Computed values

formula  case  method  remark  isotropic ³¹P hyperfine coupling a [MHz]  axial ³¹P hyperfine coupling b (A∥ = a + 2b) [MHz]
zinc-blende gallium(III) phosphide  gallium–phosphorus divacancy, charge -3, spin 1/2, about Cs symmetry, nucleus: P with 4 Ga at 2.36 to 2.37 Å, 6.03 Å from the atom with the most spin, mean of 2 alike  HSE06  the isotropic part lacks core polarization  62.0  4.39
ZB indium(III) phosphide  indium–phosphorus divacancy, charge -1, spin 1/2, about C3v symmetry, nucleus: P with 3 In at 2.51 to 2.53 Å, 4.83 Å from the atom with the most spin, mean of 3 alike  HSE06  this charge is never the stable one; the isotropic part lacks core polarization  2.33  0.76